Simulation summary

In the lab, La2CuO4 (Cmce) shows a density of 7.03 g/cm³ (single crystal, annealed in N2). r2SCAN+U predicts that T′-La2CuO4 [I4/mmm] has a crystallographic density Dx of 6.67 g/cm^3 and a formation energy with respect to competing phases of -20 meV per atom.
DFT-r2SCAN gives LaThCo4B4 [Cmmm, No. 65] a crystallographic density Dx of 8.41 g/cm^3, a formation energy with respect to competing phases of 14 meV per atom, an E_coh of 5.80 eV per atom and a DOS at the Fermi level of 0.31 per eV per atom.
r2SCAN+rVV10 predicts that Au2RuTe3 [Cm, No. 8] has a crystallographic density Dx of 10.74 g/cm^3, a formation energy with respect to competing phases of 49 meV per atom, an E_coh of 3.82 eV per atom and a DOS at the Fermi level of 0.19 per eV per atom.
DFT-r2SCAN gives ZrRu2O6 [Pnnm, No. 58] a crystallographic density Dx of 6.32 g/cm^3, a formation energy with respect to competing phases of 86 meV per atom and an E_coh of 5.88 eV per atom.